- monoclinic ZrO₂ [P2₁/c], Sr_Zr-Si_Zr associate, charge -1, spin 1/2, about C1 symmetry, nucleus: Zr with 7 O at 2.08 to 2.27 Å, 2.27 Å from the atom with the most spin: r2SCAN on HSE06 geometries (remark: this charge is never the stable one; the isotropic part is numerically unsure by about 3 MHz; the isotropic part lacks core polarization; in a test radical the isotropic part was over 25% off the all-electron value) ⁹¹Zr isotropic hyperfine coupling constant 9.78 MHz
- HfZrO₄ [Pc], W_Hf-N_O associate, polar orthorhombic phase, Hf and Zr in alternate (001) planes, charge -1, spin 1, on the O site with 2 Hf and 2 Zr at a mean 2.19 Å, about C1 symmetry, nucleus: Zr with 7 O at 2.04 to 2.25 Å, 3.44 Å from the atom with the most spin: DD-PBE0 on HSE06 geometries (remark: hardly checked against measurements for such a metal; the isotropic part is numerically unsure by about 3 MHz; the isotropic part lacks core polarization) ⁹¹Zr isotropic hyperfine coupling constant -6.14 MHz